DFT results

Calculations on Cl_S (site 5 of 5) in Zn4Cd4S5Te3 in #156 (1 out of 15) with r²SCAN yield a substitution energy E_sub of 0.71 eV. Calculations on a (10-10) slab of copper silicide (Cu5Si) in #189 (film 11.4 angstroms in thickness) with PET-OMAD-S (machine-learned potential) yield a specific surface energy of 1.74 J m⁻². Calculations on a neutral N vacancy (site 3 of 7) in Sc4InAl2N7 in Cm (42-atom cell, from the pure elements) with SevenNet-0 (machine-learned potential) yield a formation energy E_f of 3.65 eV. With MACE-MPA-0 (machine-learned potential), we obtain for intermetallic Nb4W3 in #166 a Hill-averaged shear modulus GH of 69.54 GPa, an aggregate Young's modulus Y (VRH) of 191.4 GPa, an elastic modulus C11 of 347.8 GPa, an elastic modulus C12 of 198.1 GPa, an elastic modulus C13 of 228.5 GPa and an elastic modulus C33 of 315.9 GPa. Calculations on Cu_Ni in intermetallic TiRh2Ni in #123 (1 out of 8) with DFT-LDA yield a mean density of states in a window of roughly ±0.4 eV centred on EF of 0.909 states/eV per atom. Calculations on the (010) surface of Mg2Cd3S4Se in Imm2 (8.2 Å film) with r2SCAN+rVV10 (remark: doubtful: it includes the strain energy of another functional's geometry) yield a specific surface energy of 0.61 J m⁻². With HSE, we obtain for V_S^× (next to 3 Ag and 1 Nb) in silver tantalum niobium sulfide (Ag6TaNbS8) in #115 (calculated in a cell of 32 atoms) a computed largest Eg near the Fermi energy of 2.552 eV and a computed gap between the highest occupied and lowest unoccupied levels of 2.552 eV. Calculations on Ga_As^× (site 1 of 3) in Al3Ga5P5As3 in #6 (calculated in a cell of 32 atoms) with HSE yield a computed gap between the highest occupied and lowest unoccupied levels of 0.000 eV and a largest local magnetic moment (spin contribution) of 0.000 Bohr magnetons.